Calculated properties

Crystal	Case	Theory	Remark	Stable charge with the Fermi level at the VBM of amorphous InGaZnO4 [e]	Stable charge with the Fermi level at the CBM of amorphous InGaZnO4 [e]
V_O + H near the interface of a-SiO2 on a-InGaZnO4	3.3 Å into the amorphous InGaZnO4 from interface 1	HISS	one site in one model; shallow levels aren't counted; the passivant doesn't stay bonded at the defect; includes a wider rearrangement of the stack; its depth differs with its charge	3	1
an O vacancy with 2 N in place of 2 O beside it near the interface of amorphous Al2O3 on amorphous InGaZnO4	6.4 Å into the amorphous InGaZnO4 from interface 1	TASK	one site in one model; shallow levels aren't counted; includes a wider rearrangement of the stack	4	0.00